Simulation summary

According to DFT-HSE06, Yb$_{2}$O$_{2}$S (space group #164) (remark: 4f levels left out) has a calculated smallest valence-to-conduction band gap at the same k-point of 4.233 eV and a hole effective mass (harmonic mean over directions) of 0.821 mₑ.

According to HSE06+D3(BJ), AuC$_{4}$P$_{3}$ (space group #46) (remark: doubtful: it includes the strain energy of another functional's geometry) has an E$_{f}$ of 1.1 eV/atom.

At the DFT-PBEsol level, CoCuSn$_{2}$ (space group #164) shows an E$_{f}$ of -0.1 eV/atom.

At the DFT-PBEsol level, Sr2Pd2TeSeO12 (space group C2) shows an ε(0) of 10.

At the MS1 level, CS$_{2}$ (space group #64) (P = 2 GPa) (remark: doubtful) shows a hole effective mass (harmonic mean over directions) of 1.020 mₑ.

At the HSE12 level, PtP (space group #166) ((0001) plane strained biaxially by -4.5%) shows an electronic density of states near the Fermi level (within about 0.2 eV) of 0.361 states/eV per atom and a mean magnitude of the group velocity on the Fermi surface of 8.606 10⁵ m/s.

According to DFT-r2SCAN, AgSn$_{2}$Se$_{3}$ (space group #71) (under biaxial strain of +2% in the (001) plane, other dimensions fixed) has an electronic density of states near the Fermi level (within about 0.2 eV) of 0.360 states/eV per atom, a strain energy per atom of 8.147 meV per atom and an average in-plane stress (σ$_{xx}$ + σ$_{yy}$)/2 (tensile > 0) of 2.591 GPa.

According to GFN1-xTB (tight binding), Ga$_{4}$NP$_{2}$As (space group #8) (uniaxially strained by -1.5% along [001]) has a strain energy per atom of 1.405 meV per atom and a uniaxial stress σ (positive in tension) of -1.466 GPa.

According to DFT (LDA), Ga4AlP5 (space group R3m) (+1.6% biaxial strain in the (0001) plane) has an electron effective mass m* of 0.18 mₑ.

According to rVV10, C9H10As2 (space group P21) has a Voigt–Reuss–Hill shear modulus of 2.82 GPa, an aggregate Young's modulus Y (VRH) of 7.73 GPa and an isotropic Poisson ratio (VRH) of 0.371.

According to PET-MAD-S 1.6 (machine-learned potential), Nb$_{2}$Ti$_{2}$BiSb (space group #107) has an E$_{f}$ of -0.1 eV/atom.

According to AM05, Sc$_{2}$VAsO$_{8}$ (space group #82) has an E$_{f}$ of -2.5 eV/atom.

At the LAK level, BaAgAsO$_{4}$ (space group #112) shows an average volume per atom of 22 Å³/atom.

According to vdW-DF-cx, HfAg$_{8}$ (space group #139) has an electronic density of states near the Fermi level (within about 0.2 eV) of 0.553 states/eV per atom.

At the DFT-r2SCAN level, Cu$_{2}$HfSSe$_{2}$ (space group #12) shows a hole effective mass (harmonic mean over directions) of 0.772 mₑ.

At the DFT (LDA) level, La$_{2}$Ni$_{3}$MnGe$_{4}$ (space group #115) shows a net magnetization of 0.3 Bohr magnetons per atom.